Simulation summary

r2SCAN with half a core hole gives an O atom (neighbours Ga at 1.88 Å (which has 4 O), Ga at 1.88 Å (4 O), Ga at 1.94 Å (4 O); 2.22 Å from the defect) at an O vacancy (charge +2; the missing O was bonded to 2 In and 2 Ga; nearest metals Ga at 1.7 Å, Ga at 2.2 Å, In at 2.5 Å, In at 2.9 Å and Ga at 3.1 Å) in amorphous oxide of In and Ga in the atomic ratio 1:5 (broadening of 1 eV, energy axis shifted so the ZnO peak matches experiment) (remark: not checked against measurements; a learned potential made the glass; includes a lasting rearrangement of the glass) a peak cross-section of the O K-edge absorption (1st of 3 peaks) of 1.53 Mb, a peak cross-section of the O K-edge absorption (2nd of 3 peaks) of 1.11 Mb and a peak cross-section of the O K-edge absorption (3rd of 3 peaks) of 0.50 Mb.
LAK with a full core hole on r2SCAN geometries gives an O atom (of a hydroxyl; neighbours In at 2.15 Å (which has 5 O), In at 2.20 Å (6 O), In at 2.25 Å (6 O); H at 0.986 Å; 0.99 Å from the defect) at interstitial H (charge +1; as a hydroxyl; nearest metals In at 2.5 Å, In at 2.7 Å, Ga at 2.7 Å, In at 2.7 Å and In at 2.9 Å) in amorphous oxide of In and Ga in the atomic ratio 2:1 (broadening of 1 eV, energy axis shifted so the ZnO peak matches experiment) (remark: not checked against measurements; a learned potential made the glass) a peak cross-section of the O K-edge absorption (1st of 4 peaks) of 1.00 Mb, a peak cross-section of the O K-edge absorption (2nd of 4 peaks) of 1.21 Mb, a peak cross-section of the O K-edge absorption (3rd of 4 peaks) of 0.77 Mb and a peak cross-section of the O K-edge absorption (4th of 4 peaks) of 0.79 Mb.
r2SCAN with half a core hole predicts that an O atom (neighbours Zn at 1.89 Å (which has 3 O), Ga at 1.90 Å (5 O), In at 2.12 Å (6 O)) in amorphous In-Ga-Zn-O (In:Ga:Zn = 2:1:3) (melt-quench model no. 7, without defects, 1 eV smearing, energy calibration from the experimental ZnO peak position) (remark: not checked against measurements; a learned potential made the glass) has a peak cross-section of the O K-edge absorption (1st of 5 peaks) of 1.20 Mb, a peak cross-section of the O K-edge absorption (2nd of 5 peaks) of 0.67 Mb, a peak cross-section of the O K-edge absorption (3rd of 5 peaks) of 0.93 Mb, a peak cross-section of the O K-edge absorption (4th of 5 peaks) of 0.77 Mb and a peak cross-section of the O K-edge absorption (5th of 5 peaks) of 0.42 Mb.
LAK with a full core hole on r2SCAN geometries gives an O atom (neighbours Ga at 1.85 Å (which has 5 O), Ga at 1.85 Å (4 O), Zn at 2.08 Å (4 O)) in amorphous InGaZnO4 of low density (4.75 g/cm³) (defect-free, quenched sample 6, 1 eV broadening, energy scale calibrated to ZnO's measured peak) (remark: not checked against measurements; a learned potential made the glass) a peak cross-section of the O K-edge absorption (1st of 3 peaks) of 1.27 Mb, a peak cross-section of the O K-edge absorption (2nd of 3 peaks) of 0.68 Mb and a peak cross-section of the O K-edge absorption (3rd of 3 peaks) of 0.49 Mb.
r2SCAN with half a core hole gives an O atom (neighbours Zn at 1.91 Å (which has 4 O), Zn at 2.01 Å (4 O), In at 2.30 Å (6 O)) in amorphous oxide of In and Zn in the atomic ratio 2:1 (melt-quench model no. 5, without defects, 1 eV smearing, energy calibration from the experimental ZnO peak position) (remark: not checked against measurements; a learned potential made the glass) a peak cross-section of the O K-edge absorption (1st of 3 peaks) of 1.34 Mb, a peak cross-section of the O K-edge absorption (2nd of 3 peaks) of 0.95 Mb and a peak cross-section of the O K-edge absorption (3rd of 3 peaks) of 0.45 Mb.
LAK with a full core hole on r2SCAN geometries predicts that an O atom (of a hydroxyl; neighbours Zn at 1.94 Å (which has 4 O), Zn at 2.08 Å (4 O), Zn at 2.12 Å (4 O); H at 0.967 Å; 0.97 Å from the defect) at interstitial H (charge +1; as a hydroxyl; nearest metals Zn at 2.4 Å, Zn at 2.6 Å, Zn at 2.6 Å, Zn at 2.6 Å and Zn at 2.7 Å) in amorphous oxide of Ga and Zn in the atomic ratio 1:5 (broadening of 1 eV, energy axis shifted so the ZnO peak matches experiment) (remark: not checked against measurements; a learned potential made the glass) has a peak cross-section of the O K-edge absorption (1st of 3 peaks) of 0.97 Mb, a peak cross-section of the O K-edge absorption (2nd of 3 peaks) of 1.33 Mb and a peak cross-section of the O K-edge absorption (3rd of 3 peaks) of 0.45 Mb.
LAK with a full core hole on r2SCAN geometries predicts that an O atom (neighbours Zn at 1.91 Å (which has 3 O), Zn at 1.93 Å (4 O), Zn at 2.02 Å (4 O), Zn at 2.03 Å (4 O)) in amorphous oxide of In and Zn in the atomic ratio 1:5 (melt-quench model no. 4, without defects, 1 eV smearing, energy calibration from the experimental ZnO peak position) (remark: not checked against measurements; a learned potential made the glass) has a peak cross-section of the O K-edge absorption (1st of 3 peaks) of 0.85 Mb, a peak cross-section of the O K-edge absorption (2nd of 3 peaks) of 0.85 Mb and a peak cross-section of the O K-edge absorption (3rd of 3 peaks) of 0.50 Mb.
r2SCAN with a full core hole predicts that an O atom (neighbours Ga at 1.86 Å (which has 4 O), Ga at 1.89 Å (4 O), Ga at 1.89 Å (4 O)) in amorphous oxide of Ga and Zn in the atomic ratio 1:1 (melt-quench model no. 6, without defects, 1 eV smearing, energy calibration from the experimental ZnO peak position) (remark: not checked against measurements; a learned potential made the glass) has a peak cross-section of the O K-edge absorption (1st of 2 peaks) of 1.19 Mb and a peak cross-section of the O K-edge absorption (2nd of 2 peaks) of 1.04 Mb.
r2SCAN with a full core hole predicts that an O atom (neighbours Ga at 1.87 Å (which has 4 O), Ga at 1.94 Å (4 O), Zn at 2.06 Å (3 O), Zn at 2.07 Å (5 O); 3.0 Å from the defect) at an O vacancy (charge 0; the missing O was bonded to 2 Ga and 1 Zn; nearest metals Zn at 1.3 Å, Ga at 1.6 Å, Ga at 2.8 Å, Ga at 3.2 Å and Ga at 3.5 Å) in amorphous oxide of Ga and Zn in the atomic ratio 2:1 (broadening of 1 eV, energy axis shifted so the ZnO peak matches experiment) (remark: not checked against measurements; a learned potential made the glass; includes a lasting rearrangement of the glass) has a peak cross-section of the O K-edge absorption (1st of 3 peaks) of 1.23 Mb, a peak cross-section of the O K-edge absorption (2nd of 3 peaks) of 0.83 Mb and a peak cross-section of the O K-edge absorption (3rd of 3 peaks) of 0.57 Mb.
r2SCAN with half a core hole gives an O atom (neighbours Ga at 1.93 Å (which has 4 O), In at 2.17 Å (5 O), In at 2.25 Å (5 O), In at 2.37 Å (6 O)) in amorphous In-Ga oxide (In:Ga = 1:2) (defect-free, quenched sample 4, 1 eV broadening, energy scale calibrated to ZnO's measured peak) (remark: not checked against measurements; a learned potential made the glass) a peak cross-section of the O K-edge absorption (1st of 2 peaks) of 1.42 Mb and a peak cross-section of the O K-edge absorption (2nd of 2 peaks) of 1.17 Mb.
r2SCAN with half a core hole gives an O atom (neighbours In at 2.01 Å (which has 5 O), In at 2.02 Å (5 O), In at 2.11 Å (6 O)) in amorphous oxide of In and Zn in the atomic ratio 5:1 (defect-free quenched model 7 in its rearranged, lower-energy state, convolved with a 1 eV broadening function, energy axis calibrated on the observed ZnO peak) (remark: not checked against measurements; a learned potential made the glass) a peak cross-section of the O K-edge absorption (1st of 3 peaks) of 0.99 Mb, a peak cross-section of the O K-edge absorption (2nd of 3 peaks) of 0.86 Mb and a peak cross-section of the O K-edge absorption (3rd of 3 peaks) of 0.38 Mb.
r2SCAN with a full core hole gives an O atom (neighbours Ga at 1.86 Å (which has 4 O), Ga at 1.91 Å (3 O), Zn at 1.99 Å (4 O); 2.02 Å from the defect) at an O vacancy (charge 0; the missing O was bonded to 1 Ga and 3 Zn; nearest metals Ga at 1.4 Å, Zn at 2.0 Å, Zn at 2.4 Å, Zn at 2.5 Å and Ga at 3.4 Å) in amorphous oxide of Ga and Zn in the atomic ratio 1:2 (broadening of 1 eV, energy axis shifted so the ZnO peak matches experiment) (remark: not checked against measurements; a learned potential made the glass; includes a lasting rearrangement of the glass) a peak cross-section of the O K-edge absorption (1st of 3 peaks) of 1.18 Mb, a peak cross-section of the O K-edge absorption (2nd of 3 peaks) of 0.98 Mb and a peak cross-section of the O K-edge absorption (3rd of 3 peaks) of 0.34 Mb.
LAK with a full core hole on r2SCAN geometries gives an O atom (neighbours In at 2.10 Å (which has 5 O), In at 2.15 Å (6 O), In at 2.17 Å (6 O)) in amorphous oxide of In and Ga in the atomic ratio 3:1 (melt-quench model no. 7, without defects, 1 eV smearing, energy calibration from the experimental ZnO peak position) (remark: not checked against measurements; a learned potential made the glass) a peak cross-section of the O K-edge absorption (1st of 4 peaks) of 1.10 Mb, a peak cross-section of the O K-edge absorption (2nd of 4 peaks) of 0.63 Mb, a peak cross-section of the O K-edge absorption (3rd of 4 peaks) of 0.61 Mb and a peak cross-section of the O K-edge absorption (4th of 4 peaks) of 0.36 Mb.